{"formula": "transition state in the aqueous oxidation of the Si-H bond of Si(SiH3)3-H (a cluster model of silicon) by H2O2 with HF", "case": "3 further explicit waters, etchant at 1 mol/L, its parts already together, one-step oxidation; at this point: Si-O forms, H-O forms, Si-H breaks, O-O breaks and 4 H transfers", "xc": "B3LYP-D4/C-PCM", "magnitude of the imaginary frequency [cm-1]": 555, "Si-O distance (forming bond) [Å]": 1.899, "angle between the forming bond and the bond to the leaving group [degrees]": 62}
{"formula": "first-order saddle point along the gas-phase silylation pathway from MoI₄ + SiH₂Cl₂ to Mo(SiHCl₂)I₃ + HI", "case": "reaction path with spin multiplicity 3", "xc": "ωB97X-V", "magnitude of the imaginary frequency [cm-1]": 212, "Mo-H distance (additional bond between the two reactants) [Å]": 1.86, "Mo-H Mayer bond order (additional bond between the two reactants)": 0.31, "total Hirshfeld charge on the first reactant's atoms [e]": 0.03, "net spin population on the first reactant's atoms": 2.00}